First-principles data

α-cristobalite SiO₂(101) with a single-silanol surface concentration of 4.9 × 10¹⁴ cm⁻², reaction O-SiH2(NHtBu)* + H2O2 → O-SiH(NHtBu)(OH)* + H2O (oxidant's insertion; following O-H* + SiH2(NHtBu)2 → O-SiH2(NHtBu)* + tBuNH2; the grafted Si is bonded to one O of the surface), A_cell = 1.63 nm² | RPBE//r²SCAN+rVV10 (remark: not checked against measurements) | pre-reaction adsorption energy (negative = energetically favorable): -0.31 eV | reaction energy from separated reactants to separated products: -4.37 eV | E_rxn at the preferred site among those considered (non-interacting reactants to non-interacting products): -4.42 eV | energy of the adsorbed products relative to the separated reactants, prior to desorption: -4.69 eV | desorption energy E_des of the gaseous product: 0.32 eV